| Formula | Case | Method | Remark | per-atom atomization energy of the supported cluster, to free atoms and the bare surface [eV] |
|---|---|---|---|---|
| Pt_2 cluster on the clean InP(110) surface | lowest-energy structure found, surface reactions included | GGA-PBEsol | the same calculation in r2SCAN+rVV10 missed its lab check; may include a change of the surface itself; an atom lies within the surface; it reacts with the surface, and a lower structure may well be missing; the program warned about an electronic state | 6.26 |
| 4-atom Sn nanocluster on the (0001) face of 4H-SiC, with one hydrogen atom bound to each outermost silicon atom | most favorable adsorption geometry found, cluster unreacted with the surface | rev-vdW-DF2 | the same calculation in r2SCAN+rVV10 missed its lab check; the program warned about an electronic state; a cluster changed between flat and heaped in this method | 2.43 |
| Mn5 on S-deficient monolayer MoS₂ (freestanding, one S vacancy per 16 top S sites) | most favorable adsorption geometry found, cluster unreacted with the surface | GGA-PBEsol | the same calculation in r2SCAN+rVV10 missed its lab check; rests on an intact structure that is metastable against reacting with the surface | 3.09 |
| Mo_2 on single-layer MoTe₂ | most favorable adsorption geometry found, cluster unreacted with the surface | HSE06+D3(BJ)//r2SCAN+rVV10 | the same calculation in r2SCAN+rVV10 missed its lab check; the cluster lies on the sheet's other side; rests on an intact structure that is metastable against reacting with the surface | 2.59 |